At the r2SCAN+rVV10 level, the reaction AsH3 → AsH2* + H* (with the H going to the surface's O, opening one of the surface's Si-O bonds) on amorphous SiO<sub>2</sub> with 4.1×10¹⁴ OH/cm² (1.45 nm² cell) (remark: one patch of a glass that a learned potential made; the slab has a lower form) shows a length of the new H-O bond in the product of 0.96 Å and a length of the new As-Si bond in the product of 2.34 Å.
According to r2SCAN+rVV10, the reaction O-H* + butanal → O-(butanal·H)* on amorphous HfO2 with 6.7 OH per nm² (1.19 nm² cell) (remark: includes a surface proton's move; one patch of a glass that a learned potential made; other bonds change too) has a length of the new H-O bond in the product of 0.99 Å and a length of the new C-O bond in the product of 1.43 Å.